Simulation summary

GaCu2Ni3 (Cmmm, no. 65), uniaxially strained by +3% along [001], zero transverse strain by r2SCAN → mean NN distance 2.494 angstrom, shortest Ga–neighbor distance in the first coordination shell 2.498 angstrom, distance from Ga to its farthest first-shell neighbor 2.613 angstrom